Q: What does r²SCAN give for Ba3InCl3F6 in P63/m?
A: The vibrational free energy at 50 K is 35 meV atom⁻¹, the vibrational free energy at 100 K is 31 meV atom⁻¹, the vibrational free energy at 200 K is 12 meV atom⁻¹, the vibrational free energy at 298 K is -17 meV atom⁻¹, the vibrational free energy at 600 K is -148 meV atom⁻¹ and the vibrational free energy at 1000 K is -381 meV atom⁻¹.

Task: estimate the r²SCAN result for Cl<sub>5</sub>Dy<sub>3</sub>S<sub>2</sub> in Pnma.
Answer: vibrational free energy at 50 K 30 meV atom⁻¹, vibrational free energy at 100 K 26 meV atom⁻¹, vibrational free energy at 200 K 5 meV atom⁻¹, vibrational free energy at 298 K -26 meV atom⁻¹, vibrational free energy at 600 K -164 meV atom⁻¹ and vibrational free energy at 1000 K -407 meV atom⁻¹